formula & symmetry & functional & result \\
\hline
F4 H3 K1 & R-3c & r2SCAN & abs(C$_Q$) for H 0.174 MHz; position of the highest-frequency peak in the hydrogen NQR spectrum 0.131 MHz \\
Ce1 Cr1 Ge3 & P6$_3$/mmc & r2SCAN & abs(C$_Q$) for Ge 12.8 MHz; position of the highest-frequency peak in the germanium NQR spectrum 2.13 MHz \\
RbLiFeBr4 & I-4 & r2SCAN+U+rVV10 & abs(C$_Q$) for Br 117 MHz; position of the highest-frequency peak in the bromine NQR spectrum 58.3 MHz \\
ScTi2SnC & P4/mmm & r2SCAN & abs(C$_Q$) for Ti 75.6 MHz; position of the highest-frequency peak in the titanium NQR spectrum 16.2 MHz; main component V$_{zz}$ of the EFG tensor at Sn 4.24 ×10²¹ V/m²; η$_Q$(Sn) 0.01; main component V$_{zz}$ of the EFG tensor at C 0.86 ×10²¹ V/m²; η$_Q$(C) 0.36 \\